Task: estimate the rev-vdW-DF2 result for tungsten oxytetrabromide (space group I4).
Answer: volume 26.2 Å3/atom

Task: estimate the PBEsol result for ordered ZnSe0.2Te0.8 (space group Cm) (under uniaxial strain of +3% in the [001] direction).
Answer: volume 27.2 Å3/atom

Q: What does optB88-vdW give for WC-type ruthenium monoboride?
A: The volume is 10.3 Å3/atom.

Task: estimate the HSE06 result for Pt2In (space group P63/mmc) (-1% biaxial strain in the (0001) plane).
Answer: volume 16.6 Å3/atom

Task: estimate the r²SCAN+D3(BJ) result for ZrTaSe2Te2 (space group P-3m1) (at 1 GPa).
Answer: volume 25.4 Å3/atom

Q: What does PET-OMAD-S (machine-learned potential) give for Ni5CuGa4 (space group P4/mmm) (-0.8% (001) biaxial strain)?
A: The volume is 11.6 Å3/atom.

Q: What does r2SCAN give for neptunium triiodide (space group P63/m) (remark: not the ground state)?
A: The volume is 39.2 Å3/atom.

Task: estimate the PBEsol result for Ti2NiAl2 (space group R3m).
Answer: volume 15.0 Å3/atom